Simulation summary

RuAl3 (Pm-3n) by DFT-LDA → cell volume per atom 14.1 Å^3/atom
tetragonal Hf2TaNi (P4/mmm) by HSE → theoretical energy band gap 0.00 eV
HfZr2Rh (P4/mmm) by r²SCAN → cell volume per atom 20.0 Å^3/atom
CaPdAgZn (R3m) by PET-MAD-S 1.6 (machine-learned potential) → K0 53 GPa
ScTiSnN (P-6m2) by HSE → density of states within about 0.2 eV of the Fermi energy 0.399 states/eV per atom
1T-VSe2 (P-3m1), +1.6% biaxial strain in the (0001) plane, other dimensions held by HSE06+D3(BJ) → lowest Γ-point phonon frequency excluding acoustic modes (imaginary reported as negative) 151.0 cm-1
monoclinic CdSnSiO5 (C2/c) by MACE-MPA-0+D3(BJ) (machine-learned potential) → cell volume per atom 12.4 Å^3/atom
rhombohedral Au3In2Sn (R32) by GGA-PBEsol (remark: without LO-TO splitting) → top zone-centre optical mode 154 cm-1